First-principles data

Ca-Au-Ga compound Ca$_2$Au$_3$Ga (Pmm2, #25) | r2SCAN (remark: doubtful) | DOS near E$_F$ (about ±0.2 eV) 0.457 states/eV per atom
N$_2$SeS$_2$O$_2$ (C2/c, #15), 1 GPa | DD-RSH-CAM | theoretical band gap 3.1 eV